One impact of a neutral 5 eV H atom on bromine-terminated silicon (100) in the 2×1 reconstruction (one Br at each end of every dimer) (incident along the normal, aimed at a point 0.1 Å from the highest Si atom, on a line that passes 0.77 Å from Br 2.1 Å above the top and 0.10 Å from Si at the top, slab at 0 K) was studied in r2SCAN+rVV10 on r2SCAN geometries (remark: not checked against measurements; a longer run might end differently; one trajectory, not a mean), where its lasting energy change (of the relaxed slab holding the H and whatever left it, at rest, over the untouched slab and the free projectile) equals -1.00 eV.
One impact of a neutral 25 eV He atom on bare W(100) (incident along the normal, on a line that passes 1.46 Å from W at the top and 1.59 Å from W at the top, slab at 0 K) was studied in r2SCAN+rVV10 on r2SCAN geometries (remark: not checked against measurements; one trajectory, not a mean; too near zero to tell its sign), where its net energy change of the relaxed slab plus any departed species at rest, relative to the pristine slab and the free projectile equals 0.00 eV.
One impact of a neutral 25 eV Ar atom on F- and NH-containing amorphous Si$_3$N$_4$ after atomic rearrangement (incident along the normal, aimed at a point 0.1 Å from the highest Si atom, on a line that passes 0.69 Å from F 0.6 Å above the top and 0.10 Å from Si 0.8 Å below the top, slab at 0 K) was studied in r²SCAN (remark: not checked against measurements; one trajectory, not a mean; a learned potential made the glass), where its net energy change of the relaxed slab plus any departed species at rest, relative to the pristine slab and the free projectile equals 3.65 eV.
One impact of a neutral 5 eV O atom on HfO$_2$($\bar{1}$11) (monoclinic, clean surface) (incident along the normal, on a line that passes 0.80 Å from O 1.2 Å below the top and 1.59 Å from Hf 1.2 Å below the top, slab at 0 K) was studied in RPBE on r2SCAN geometries (remark: not checked against measurements; one trajectory, not a mean), where its lasting energy change (of the relaxed slab holding the O and whatever left it, at rest, over the untouched slab and the free projectile) equals -2.07 eV.
Within r²SCAN, one impact of a neutral 25 eV Ar atom on Si$_{0.5}$Ge$_{0.5}$(100)-2×1 passivated with one chlorine atom per dimer atom (incident along the normal, on a line that passes 0.53 Å from Cl 2.0 Å above the top and 1.22 Å from Ge at the top, slab at 0 K) (remark: not checked against measurements; one trajectory, not a mean) is found to have a net energy change of the relaxed slab plus any departed species at rest, relative to the pristine slab and the free projectile of 4.77 eV.
Within r2SCAN+rVV10 on r2SCAN geometries, one impact of a neutral 5 eV F atom on rearranged form of amorphous SiO2 with F (incident along the normal, aimed at a point 0.1 Å from the highest Si atom, on a line that passes 0.89 Å from F 0.8 Å above the top and 0.10 Å from Si 0.4 Å below the top, slab at 0 K) (remark: not checked against measurements; one trajectory, not a mean; a learned potential made the glass) is found to have a lasting energy change (of the relaxed slab holding the F and whatever left it, at rest, over the untouched slab and the free projectile) of -1.23 eV.